Computed values

- uncovered (110) face of tungsten, Al atom (bonded to O and 2 C, and to 2 W of the surface) of intact adsorbed AlMe2(OiPr), surface coverage 0.88 nm⁻²: r²SCAN ΔSCF on r²SCAN+rVV10 geometries (remark: not checked against measurements; at best metastable, as a reacted form is lower) core-level Al 2p3/2 binding-energy shift (relative to Al bonded to O and 2 C in gaseous AlMe2(OiPr), after adding the adsorbate-free surface's work function) -1.82 eV, initial-state part of the Al 2p3/2 shift (relative to Al bonded to O and 2 C in gaseous AlMe2(OiPr), after adding the adsorbate-free surface's work function) 1.00 eV, final-state (screening) part of the Al 2p3/2 shift (relative to Al bonded to O and 2 C in gaseous AlMe2(OiPr), after adding the adsorbate-free surface's work function) -2.82 eV
- AlN(0001), with three F for every four top Al atoms, surface Al atom (bonded to F and 3 N; 1.7 Å below the adsorbate-free surface's top heavy atom; one of 3 alike) beside intact adsorbed SiMe3(NMe2), coverage 1.00 per nm²: PBEsol ΔSCF on r²SCAN+rVV10 geometries (remark: its lab check passed, but had no case like this; the slab has an unscreened polarization field; the slab's own field lowers the top's lines by roughly 0.55 eV against the substrate's; a bond of the surface opens) ΔBE(Al 2p3/2) vs. the substrate peak -0.45 eV
- clean α-Al2O3(1-102) surface, surface Al atom (bonded to 5 O, and to O of the adsorbate; 0.2 Å below the adsorbate-free surface's top heavy atom) beside intact adsorbed EtOH, surface coverage 0.82 nm⁻²: HSE06 ΔSCF on r²SCAN+rVV10 geometries ΔBE(Al 2p3/2) vs. the substrate peak 0.16 eV